DFT results

an isolated pair of neutral N and Ir atoms, lowest electronic state found, classical scattering by the repulsive part of the potential, by centre-of-mass energy | scalar-relativistic ωB97M-V (remark: not checked against measurements) | momentum transfer cross-section σ_mt at a collision energy of 100 eV: 2.61 Å² | momentum transfer cross-section σ_mt at a collision energy of 300 eV: 1.67 Å² | momentum transfer cross-section σ_mt at a collision energy of 1000 eV: 0.883 Å² | momentum transfer cross-section σ_mt at a collision energy of 3000 eV: 0.422 Å²
wurtzite AlN with Zn on 4.17% of the cation sites and Zr on 4.17% of the cation sites, stress-free, one quasi-random Al44Zn2Zr2N48 cell | HSE06 (remark: this method missed its lab check) | calculated band gap (counting any defect levels): 4.9 eV
t-phase Hf0.5Zr0.5O2 (space group P42/nmc) with 6.25 cation% C, 0 GPa, Hf15Zr15C2O64 quasirandom supercell, single configuration | r2SCAN+rVV10 (remark: the tetragonal cell is distorted, and is tetragonal only on average) | average Bader charge per C atom: 2.35 e | average Bader charge per Hf atom: 2.73 e | average Bader charge per Zr atom: 2.69 e | average Bader charge per O atom: -1.34 e
gaseous ZnH(NiPr2)⁺, doublet, cation of: (diisopropylamido)hydridozinc | ωB97X-D3(BJ) | Zn Hirshfeld charge: 0.55 e | Hirshfeld atomic charge of the terminal H on the Zn centre: -0.10 e | Hirshfeld charge on the diisopropylamido ligand: 0.55 e | unpaired spin population on zinc from Hirshfeld analysis: 0.04 | Hirshfeld spin population on the terminal H atom bonded to the central Zn: -0.01 | Hirshfeld spin population on the diisopropylamido ligand: 0.96
bare, unpassivated (10-10) AlN, F atom (bonded to Al of the surface; F-surface Al 1.66 Å) of reacted NF3 (split into N (on N) and 3 × F (on Al)), coverage 1.08 × 10¹⁴ cm⁻² | r2SCAN on r2SCAN+rVV10 geometries (remark: other products may be lower) | ground-state Bader charge of F: -0.87 e | Bader charge on F in the core-hole state, including the charge of the hole: -0.01 e | adsorbate's uptake of Bader electrons in response to core ionisation (overstates the charge transfer): 0.12
interstitial B at the Σ9 (114)[1-10] symmetric tilt grain boundary in bcc Mo, one B atom per 0.21 nm² of boundary, pulled along its normal at 0 K with the lateral lattice held, 36-site bicrystal 4.5 Å across at its narrowest with boundaries 14 Å apart, strain counted from the clean bicrystal's length, tension positive | PBEsol | normal stress at 18% strain: 38.7 GPa | normal stress at 21% strain: 40.7 GPa | normal stress at 24% strain: 41.8 GPa | normal stress at 24.75% strain: 41.9 GPa
substrate-free HfO2 film 5 cation layers thick, cut parallel to the (101) plane of the tetragonal P42/nmc crystal, planes indexed using lattice constants 3.6, 3.6, 5.2 Å, after adsorption of 1 HCl on each face of the 45 Å² cell | PBEsol on r2SCAN+rVV10 geometries (remark: not checked against measurements) | surface energy σ (mean of both faces, relative to the crystal and free HCl at 0 K): 0.5 J/m^2 | energy measured from the monoclinic (P21/c) bulk and a reservoir of free HCl at 0 K: 285.1 meV per cation | ΔE_bulk of the parent phase relative to the m-phase (P21/c): 134.8 meV per cation | adsorption energy per HCl relative to the bare film (negative if favorable): -1.962 eV
gaseous Al(iPr)3, name: triisopropylaluminium | binary-encounter-Bethe (BEB) theory on Hartree-Fock orbitals with an ωB97M-V threshold (remark: not checked against measurements) | total ionization cross section at an incident electron energy of 70 eV: 28.1 Å² | total ionization cross section at an incident electron energy of 100 eV: 27.1 Å² | total ionization cross section at an incident electron energy of 200 eV: 21.2 Å² | total ionization cross section at an incident electron energy of 500 eV: 12.2 Å² | total ionization cross section at an incident electron energy of 1000 eV: 7.36 Å²
isolated Zr⁰–Tc⁰ atom pair, in the lowest electronic state located | scalar-relativistic r2SCAN | energy separation of the two lowest-lying electronic configurations found at an internuclear distance of 1.8 Å: 0.45 eV | energy separation of the two lowest-lying electronic configurations found at an internuclear distance of 2 Å: 0.60 eV
SiOₓ glass (x = 1.5, simulated as Si44O66), reaction Si-O + HF → Si-F + H-O of one molecule with one Si-O bond, one bond picked for low TS energy, r = 1.65 Å, attacked Si coordination: 3 O + 1 Si, leaving O coordination: 2 Si, angle at leaving atom: 136° | transition-state theory on r2SCAN+rVV10 (remark: not checked against measurements; the glass is a bond-switching model; may be several orders of magnitude too high; the highest of 2 saddles; no tunnelling or back reaction) | log10(k/s⁻¹) at 25 °C, with the molecule already next to the bond: -0.2 | log10 of the reaction rate per bond in s⁻¹ at 25 °C, in equilibrium with the gas at 1 bar: -0.5
Al7N8Sc (space group Cm, monoclinic), C incorporated on the Al sublattice (C_Al), atomically ordered alloy, substitution at the 2a Wyckoff site, 4 neighbouring N atoms, average site–N distance 1.91 Å | DD-RSH-CAM | r_min(C–N), charge state q = -3: 1.29 Å | Δr(C) from the lattice site, q = -3: 1.52 Å
gaseous GeH3(OSiMe3), name: (trimethylsiloxy)germane | ωB97M-V//ωB97X-D3(BJ) (remark: not checked against measurements; the ion is at best metastable) | electron affinity E(optimized neutral) − E(optimized anion): -0.49 eV | anion vertical detachment energy: 1.55 eV